At the OFR2 level, GaO4Sb in C2/m, No. 12 shows a conduction-band effective mass of 0.23 m0. At the SCAN+rVV10 level, CdMg2S4Zn in P3m1, No. 156 shows a conduction-band effective mass of 0.24 m0. At the r2SCAN+D3(BJ)-ATM level, BiGaPt2Zr2 in I-42d, No. 122 (+2% equibiaxial strain in (110), other strain components zero) shows a conduction-band effective mass of 0.83 m0. According to HSEsol, O3SrZn2 in Immm, No. 71 has a conduction-band effective mass of 0.31 m0. At the DFT-HSE06 level, Cu2K2STe in Amm2, No. 38 shows a conduction-band effective mass of 0.39 m0. According to DFT (LDA), orthorhombic I has a conduction-band effective mass of 0.29 m0. According to DFT-HSE06, Br6Cs2GaNa in Fm-3m, No. 225 (fixed Cs2NaInBr6 cell) has a conduction-band effective mass of 0.36 m0. At the DFT (LDA) level, Ag4GeS6Si in Cm, No. 8 (under 4 GPa pressure) shows a conduction-band effective mass of 0.23 m0. At the DFT-r2SCAN level, GeMg2Te4 in I-42m, No. 121 shows a conduction-band effective mass of 0.59 m0. According to mTASK, Mg2Cd2Se3Te in C2 has a conduction-band effective mass of 0.26 m0. According to DFT-r2SCAN, Al2As4In3Sb in R3m, No. 160 has a conduction-band effective mass of 0.05 m0. According to BEEF-vdW, Cu2KRb3Sb2 in Pm, No. 6 has a conduction-band effective mass of 0.24 m0. According to DFT (LDA), IrLiS2 in P-3m1, No. 164 (remark: doubtful) has a conduction-band effective mass of 0.53 m0. According to vdW-DF3-opt1, C12H6S6 in C2/c, No. 15 (fixed C12H6Se6 cell) has a conduction-band effective mass of 2.90 m0. According to DFT-PBEsol, Pb4SSe3 in Cmmm, No. 65 (remark: doubtful: the gap is so narrow that the bands may be inverted) has a conduction-band effective mass of 0.13 m0. According to r2SCAN+rVV10, Rb8SeSTe2 in P2/m has a conduction-band effective mass of 0.32 m0. According to DFT-r2SCAN, BSSe in P-1, No. 2 (remark: doubtful) has a conduction-band effective mass of 2.37 m0. According to DFT-r2SCAN, MgO6SbV in Cm, No. 8 has a conduction-band effective mass of 3.40 m0. At the DFT-r2SCAN level, KScSeTe in R3m, No. 160 shows a conduction-band effective mass of 0.69 m0. At the GLLB-SC level, AgF2H in P6_3/mmc, No. 194 (under biaxial strain of +2.4% in the (0001) plane) (remark: doubtful: the differences between the cells may be largely numerical noise or rounding) shows a conduction-band effective mass of 0.69 m0. At the DFT (LDA) level, I2O2Sr2Zn in C2/m, No. 12 shows a conduction-band effective mass of 0.31 m0. At the DFT-PBEsol level, Al5InP6 in C222, No. 21 (under biaxial strain of -1.5% in the (001) plane) shows a conduction-band effective mass of 0.34 m0. At the DFT-r2SCAN level, wurtzite-kesterite Cu2S4SiZn (under biaxial strain of -3% in the (001) plane) shows a conduction-band effective mass of 0.34 m0. According to DFT-r2SCAN, Cs6OSe2 in P-3m1 (at 1 GPa) has a conduction-band effective mass of 0.43 m0. At the DFT-PBEsol level, arsenopyrite-type IrN2 shows a conduction-band effective mass of 1.41 m0. At the DFT-HSE06 level, MnC18N5H16O4 in P-1, No. 2 (uniaxially strained by +4.5% along [001]) (remark: doubtful) shows a conduction-band effective mass of 2.66 m0. At the r2SCAN+D3(BJ) level, WMoSSe3 in P21/m (at 0.5 GPa) (remark: doubtful) shows a conduction-band effective mass of 0.83 m0. According to DFT-PBEsol, MgGeF6 in P-31c has a conduction-band effective mass of 0.62 m0. At the DFT-r2SCAN level, Mg2Pb2SSe3 in P4mm, No. 99 (remark: doubtful) shows a conduction-band effective mass of 0.46 m0. According to TASK, MgS4TeZn4 in I-4m2, No. 119 (fixed MgCd4S4Te cell) has a conduction-band effective mass of 0.23 m0. At the mTASK level, Ga2SSeTe in Cc, No. 9 shows a conduction-band effective mass of 0.50 m0. At the DFT-HSE06 level, BiInSe2 in R3m, No. 160 (uniaxially strained by +1.5% along [1-100]) shows a conduction-band effective mass of 0.23 m0.